Simulation summary

With binary-encounter-Bethe (BEB) theory on Hartree-Fock orbitals with an ωB97M-V threshold, we obtain for gaseous XeF (name: xenon monofluoride) (remark: not checked against measurements; its ionization threshold is unsure) a maximum total ionisation cross section by electron impact of 5.69 Å² and an electron ionization (EI) cross-section peak energy of 72 eV.
Calculations on an As interstitial (As_i) in diamond cubic Si (Fd-3m, cubic) (charge 0, spin 1/2, about Cs symmetry, nucleus: Si with 4 Si at 2.36 to 2.39 Å, 3.04 Å from the atom with the most spin, mean of 2 alike) with DD-PBE0 on HSE06 geometries yield a net spin within the atom's Voronoi cell of 0.021 electrons.
With RPBE + transition-state theory with r2SCAN vibrations, we obtain for the Si adatom on the Si termination of C49-TiSi2(010) (ideal bulk truncation, energetically most favorable termination) (remark: the same calculation in r2SCAN missed its lab check on pure metals' adatoms; this ideal face wouldn't be stable in equilibrium) a log10 of the defect diffusion coefficient along [100] in cm²/s at 300 °C of -9.4.
Calculations on a Zn atom (bonded to 4 O at 1.97 to 2.11 Å) in amorphous indium gallium zinc oxide with an atomic ratio of In:Ga:Zn = 2:1:1 (defect-free quenched configuration #3) with r²SCAN (remark: such values missed their lab check; a learned potential made the glass) yield an electric quadrupole interaction constant C_Q(⁶⁷Zn) of 13.2 MHz and a quadrupolar asymmetry of 0.66.